| Compound | Symmetry | System | Method | Remark | Result |
|---|---|---|---|---|---|
| a-InGaO (In:Ga = 3:1) | - | O atom (bonded to 2 In and 1 Ga; 2.58 Å from the defect) at an O vacancy holding one H (charge +1; as H on metal; the missing O was bonded to 4 In; nearest metals In at 2.0 Å, In at 2.4 Å, In at 2.5 Å, In at 2.6 Å and In at 3.2 Å) | LAK on r2SCAN geometries | such values missed their lab check; a learned potential made the glass | nuclear quadrupole coupling constant C_Q of ¹⁷O 5.28 MHz |
| amorphous In-Ga-Zn oxide (In:Ga:Zn = 1:3:2) | - | O atom (bonded to 2 Ga and 1 Zn; 3.00 Å from the defect) at interstitial H (charge -1; as H on metal; nearest metals In at 1.8 Å, Ga at 2.7 Å, Ga at 2.7 Å, Zn at 2.8 Å and Zn at 2.9 Å) | HSE06 on r2SCAN geometries | such values missed their lab check; a learned potential made the glass; usually not the lowest form at this charge | nuclear quadrupole coupling constant C_Q of ¹⁷O 4.58 MHz |
| Al substituting for one Si atom at a depth of 5.4 Å in Sc-terminated ScSi(010) | - | axes c < a < b | RPBE on rescaled rev-vdW-DF2 geometries | the same calculation in rev-vdW-DF2 missed its lab check on pure metals; run without spin, though it may be magnetic | substitutional energy of Al at the Si site (μ_Al and μ_Si from the pure solids) 0.82 eV |
| the gas-phase dissociation TaCl4(OAc)⁺ → TaCl3(OAc) + Cl⁺ | - | - | ωB97M-V//ωB97X-D3(BJ) | not checked against measurements | fragmentation energy at 0 K 6.77 eV |
| NiSi2 | Fm-3m | off-center F on Ni's site | r2SCAN + defect scattering theory | not checked against measurements; the real crystal may never be dilute in its defects | dρ_0/dc (c → 0) 34.1 μΩ cm per at.% |
| freestanding (001)-oriented monoclinic HfO2 (P21/c) thin film with a thickness of 6 cation layers | - | with 1 adsorbed NH3 per face in a 26 Å² surface unit cell | HSE06 on r2SCAN+rVV10 geometries | not checked against measurements | surface energy σ (mean of both faces, relative to the crystal and free NH3 at 0 K) 0.8 J m⁻²; total energy referenced to the bulk monoclinic (P21/c) crystal and isolated NH3 molecules at T = 0 K 228.7 meV per cation; average adsorption energy E_ads per NH3 molecule, referenced to the clean slab (negative if favourable) -1.280 eV |
| freestanding Hf0.5Zr0.5O2 membrane with (011) faces and 8 cation layers, derived from the polar oIII polymorph (Pca2_1) | - | polar axis c, Hf and Zr in alternate planes, with 2 × (F⁻ added on the positive face and O replaced by F on the negative face) per 37 Å² cell, faces named by its polarization as cut | r2SCAN+rVV10 | not checked against measurements; the film left that phase as it relaxed, and what it became depends on the search | excess stress per surface in the direction of the 5.25 Å cell edge (positive values tensile) -2.51 N/m; surface excess stress per side of the slab, at right angles to the 5.25 Å cell axis (negative if compressive) 2.03 N/m; absolute excess shear stress per surface along the 5.25 Å lattice vector 0.23 N/m |
| (2×2)-O/Ru(0001) (0.25 ML, hcp hollow) | - | surface Ru atom (bonded to 9 Ru, and to Xe of the adsorbate; 1.2 Å below the adsorbate-free surface's top heavy atom) beside reacted XeF2 (split into Xe (on Ru) and 2 × F (on Ru)), 0.99 nm⁻² coverage | r2SCAN+rVV10 | other products may be lower | shortest Ru-Ru bond distance 2.57 angstrom; largest bonded Ru–Ru distance 2.71 angstrom; Ru–Xe(ads) bond length 2.96 angstrom |
| gas-phase dissociative ionization e⁻ + PH(OMe) → P(OMe)⁺ + H + 2 e⁻ | - | - | PBE0-D3(BJ)//ωB97X-D3(BJ) | not checked against measurements | thermodynamic threshold (T = 0 K) 11.07 eV |
| cubic diamond (C) | - | substitutional Pd, charge state -1, 3 unpaired electrons, free-carrier scattering neglected, defect concentration 1 × 10²⁰ cm⁻³ | HSE06 (partly with r2SCAN force constants) + T-matrix and Boltzmann transport | the same calculation in r2SCAN missed its lab check on dopants that give free carriers; leaves out scattering by the defect's spin or reorientation; from a small supercell, whose images affect the defect strongly | mean defect scattering rate of 4 THz phonons 11 ns⁻¹; mean defect scattering rate of 6 THz phonons 980 ns⁻¹; mean defect scattering rate of 8 THz phonons 55 ns⁻¹; mean defect scattering rate of 12 THz phonons 46 ns⁻¹; mean defect scattering rate of 16 THz phonons 110 ns⁻¹; mean defect scattering rate of 24 THz phonons 120 ns⁻¹ |
| Si(111), with one CH3 on each top Si atom | - | B atom (in BF2; bonded to 2 F, and to C of the surface) of reacted BF3 (split into CH3BF2 (with CH3 from the slab, with no bond to the surface) and F (on Si)), coverage 0.87 per nm² | HSE06 ΔSCF on r2SCAN+rVV10 geometries | not checked against measurements; other products may be lower; less sure, as electrons probably drifted into a level that the hole pulls down | B 1s BE shift from B with 3 bonded F neighbors in BF3 vapor -4.71 eV |
| amorphous In2O3 | - | O atom (bonded to 4 In; 3.57 Å from the defect) at interstitial H (charge -1; as a hydroxyl; nearest metals In at 2.6 Å, In at 2.7 Å, In at 2.8 Å, In at 2.9 Å and In at 3.0 Å) | DFT-r2SCAN | such values missed their lab check; a learned potential made the glass; metals trap two of the electrons, and in HSE06 such forms are almost never as stable as charge +1; includes a lasting rearrangement of the glass | nuclear quadrupole coupling constant C_Q of ¹⁷O 4.36 MHz; asymmetry ηQ of the quadrupole coupling tensor 0.11 |
| O2 adsorbed on α-cristobalite SiO2(101) with 4.9 F per nm² | - | coverage 0.61 per nm², intact | RPBE-D3//r2SCAN+rVV10 | not checked against measurements | energy of adsorption, negative when adsorption is favorable -0.10 eV |
| wurtzite ZnO | P63mc | Au on Zn's site, charge +2, spin 1/2, about Cs symmetry, nucleus: Zn with 4 O at 1.94 to 2.01 Å, 2.01 Å from the atom with the most spin, mean of 2 alike | PBEsol on HSE06 geometries | the isotropic part lacks core polarization | ⁶⁷Zn Fermi contact parameter a -10.3 MHz; axial component (A∥ − A_iso)/2 of the ⁶⁷Zn hyperfine tensor -2.26 MHz |
| the gas-phase dissociative ionization e⁻ + MoFCl3 → MoFCl2 + Cl⁺ + 2 e⁻ | - | - | CCSD(T)//ωB97X-D3(BJ) | not checked against measurements | thermodynamic threshold (T = 0 K) 16.20 eV |
| gaseous MoO⁻ | - | quartet, anion of: molybdenum monoxide | PBE0-D3(BJ)//ωB97X-D3(BJ) | a ground state's spin is unsure | electronic energy of the S = 5/2 state relative to the S = 3/2 state -0.10 eV |
| Zn(C2H5)(dmap) adsorbed on Ni(111) | - | dmap: 1-dimethylamino-2-propoxide | detailed balance with unit sticking on r2SCAN+rVV10//rev-vdW-DF2 | the same calculation in rev-vdW-DF2 missed its lab check on binding energies | log10 of the rate constant for desorption in s⁻¹ at 200 °C -10.5; log10 of the rate constant for desorption in s⁻¹ at 300 °C -5.4; log10 of the rate constant for desorption in s⁻¹ at 400 °C -1.9 |
| HfSiO4 | I4_1/amd, No. 141 | Si vacancy defect, charge -3, spin 1/2, about Cs symmetry, nucleus: O with 2 Hf at 1.91 to 1.97 Å, 2.6 Å from the atom with the most spin | r2SCAN on HSE06 geometries | this charge is never the stable one | nuclear quadrupole coupling constant of ¹⁷O 2.10 MHz; net unpaired spin inside the atomic Voronoi polyhedron 0.020 electrons |
| H2O/2OH defect from one additional water molecule in reduced-density a-InGaZnO4 (5.53 g/cm³) | - | charge 0, as two hydroxyls, with O bonded to Ga at 1.97 Å, In at 2.15 Å, and O bonded to Ga at 1.93 Å, In at 2.16 Å | DFT-r2SCAN | a learned potential made the glass | highest harmonic wavenumber of the defect with the host atoms frozen 3782 cm-1; average net Bader charge on that O -1.27 e |
| CHF3 adsorbed on bare anatase TiO2(101) | - | coverage 0.86 per nm², intact | ωB97M-V//r2SCAN+rVV10 | not checked against measurements | energy of adsorption, negative when adsorption is favorable -0.51 eV |
| interstitial O in non-crystalline Ga2O3 | - | site that at defect charge 0 hosts a peroxo group, with two O–Ga bonds of 1.95 and 1.97 Å from one O and two of 1.91 and 2.03 Å from the other | HISS | a learned potential made the glass; not checked against measurements, and a related check on crystals missed; one site in one model | (0/2−) defect level below the bottom of the conduction band 1.94 eV; (0/2−) defect level above the top of the valence band 2.71 eV |
| H_i defect in amorphous In-Ga oxide, cation ratio In:Ga = 1:5 | - | - | DFT-HSE06 | a learned potential made the glass; not checked against measurements; the RPA puts such levels lower in energy | intersite standard deviation of the (+1/-1) level position (hydride centres only in the -1 state) 0.19 eV |
| RuAl (CsCl prototype), Σ3 (112)[1-10] symmetric tilt grain boundary, Mo on Al site | - | most stable site, solute coverage of 1 atom per 0.87 nm² | DFT-r2SCAN | the host has moments that may be an artifact | shortest Mo–Ru interatomic distance involving the solute 2.52 angstrom; shortest Mo–Al interatomic distance involving the solute 3.01 angstrom; net atomic charge of the Mo solute (Bader) 0.84 e; site volume of the Mo solute from Voronoi tessellation 13.8 Å³ |
| the gas-phase reaction Ti(NEt2)(OMe)3 → Ti(NHEt)(OMe)3 + C2H4 | - | - | ωB97M-V//PBE0-D3(BJ) | not checked against measurements | ΔH‡_298K for a single step 277.7 kJ mol⁻¹; single-step Gibbs free energy barrier at 298 K and 1 bar 279 kJ mol⁻¹; single-step Gibbs free energy barrier at 500 K and 1 bar 280 kJ mol⁻¹; single-step Gibbs free energy barrier at 700 K and 1 bar 280 kJ mol⁻¹ |
| α-Al2O3 | R-3c, No. 167 | interstitial C atom, total spin moment of 0 μB in the +4 charge state and 1 μB in the +3 charge state, with a metastable structure in the +3 charge state | DFT-r2SCAN | the same atoms are lower as another defect; an unsure charge correction; such values missed their lab check | reorganization energy in charge state +4, from the optimized geometry of charge state +3 1.79 eV |
| TiAl3 intermetallic | I4/mmm, No. 139 | La atom occupying an Al lattice site, lowest of the nonequivalent sites, elemental-reference or zero-vacancy-energy bounds for the rich limits, equilibrium with other compounds disregarded | PBEsol on r2SCAN geometries | not checked against measurements | dissolution energy of La from bulk La (Ti-rich) 1.66 eV; dissolution energy of La from bulk La (Al-rich) 2.20 eV |
| dication [Bi(C2H3N3)(OH)(H2O)6]²⁺ in water | - | dodecahedral, singlet, ligand bound by 1 ring N, protonated at ring N; ligand, in any protonation state: 1,2,4-triazole | ωB97M-V/SMD//B3LYP-D4 with 12 explicit outer waters | - | Σq_IAO(outer H2O) 0.33 e |
| Al | Fm-3m, No. 225 | non-close-packed step running along [11-2] on the (111) surface, stepped (354) face without reconstruction, monolayer steps, 11.4 Å terrace width, 8-coordinate Al atom counting bonds up to 3.41 Å | DFT-PBEsol | - | displacement u⊥ from the bulk lattice site (normal to the vicinal plane, positive outwards) -0.03 angstrom; mean bond strain with respect to the bulk crystal -0.5 % |
| rutile-structured TiO2 with La-for-Ti and F-for-O substitutions (1 and 1, respectively, per 16-f.u. supercell) | - | most stable configuration found, cell and ions fully relaxed, Cm symmetry, ideal rutile axes (a ≤ b) | DFT (LDA) | not checked against measurements; the rutile cell is partly reconstructed; the rutile cell can't hold a distortion that may lower it; the cell is polar, so this may be a frozen ferroelectric's response; undoped rutile TiO2 comes out much too soft; includes local shifts around the defects | ionic polarization P_ion (nominal charges) 9.8 μC/cm2 |
| iron substituting for gallium near the interface of amorphous SiO2 on amorphous InGaZnO4, model 2 | - | at a depth of 4.1 Å in amorphous InGaZnO4 from interface 1 | DFT-r2SCAN | one site in one model; shallow levels aren't counted | q(EF = E_VBM), a-InGaZnO4 1 e; defect charge state with the Fermi level at the conduction band edge of amorphous InGaZnO4 0.00 e |
| amorphous indium gallium zinc oxide with an atomic ratio of In:Ga:Zn = 1:1:4 | - | Zn atom (neighbours O at 1.87, 1.97 and 1.97 Å; H at 1.68 Å; nearest metal In at 2.66 Å; 1.68 Å from the defect) at interstitial H (charge -1; as H on metal; nearest metals Zn at 1.7 Å, In at 1.8 Å, Zn at 2.6 Å, Ga at 3.2 Å and Zn at 3.2 Å) | HSE06 on r2SCAN geometries | such values missed their lab check; a learned potential made the glass; usually not the lowest form at this charge | C_Q (e²qQ/h) of ⁶⁷Zn -20.6 MHz; asymmetry ηQ of the quadrupole coupling tensor 0.55 |
| monoclinic ZrO2 | P2_1/c, No. 14 | interstitial H atom complexed with a F atom occupying an O lattice site, charge +1, spin 1/2, on the O site with 3 Zr at a mean 2.09 Å, about C1 symmetry, nucleus: Zr with 6 O at 2.11 to 2.21 Å and 1 F at 2.23 Å, with the most spin | r2SCAN on HSE06 geometries | hardly checked against measurements for such a metal; this charge is never the stable one; much of the isotropic part may be the PAW potential's error; the isotropic part is numerically unsure by about 3 MHz; the orbital term is left out, and may be large; the isotropic part lacks core polarization; in a test radical the isotropic part was over 25% off the all-electron value | isotropic hyperfine parameter a for zirconium-91 53.9 MHz |